At the r²SCAN level, mercury iridium oxide (Hg4Ir4O13) (F-43m, no. 216) shows a largest atomic moment of 0.44 μB, a magnetisation of 0.00 T, a size of the spin polarisation at Fermi level of 0.00 % and a lead of parallel spins over the best other order of -13 meV per magnetic atom.
According to r²SCAN, nickel iridium telluride (Ni11IrTe8) (Pm, no. 6) (non-spin-polarized) has a theoretical band gap of 0.00 eV.
According to r²SCAN, a (010) slab of strontium iridium oxide (Sr2Ir3O9) (Cmcm, no. 63) (remark: on (010), next to O and Sr) has an energy of H2's fragments side by side in r2SCAN of 0.17 eV.
At the r2SCAN+rVV10 level, LiScNiGe (F-43m) shows a density of 5.65 g/cm³, an energy above competing phases of 3 meV/atom and a cohesive energy of 4.36 eV/atom.
At the r²SCAN level, a (0001) slab of intermetallic Ru3Pt2 (P63/mmc, no. 194) (remark: on (0001), next to Pt) shows a barrier to splitting gaseous H2O in r2SCAN of 1.13 eV, a barrier to splitting adsorbed H2O in r2SCAN of 1.39 eV, a transition-state energy for splitting H2O in r2SCAN of 1.13 eV and an energy of H2O's fragments side by side in r2SCAN of 0.94 eV.
At the r2SCAN+rVV10 level, the (0001) surface of Ca7Cd4Sb4Te5 (P-3m1) shows a surface energy of 0.59 J/m2.
According to r²SCAN, Ir3Al3Ge4 (Im-3m) has a magnetic moment of 0.00 μB/atom.
At the r2SCAN, without spin-orbit coupling, over all directions level, Na2SrGeS4 (I-42m, no. 121) shows an electron effective mass of 0.56 m_e.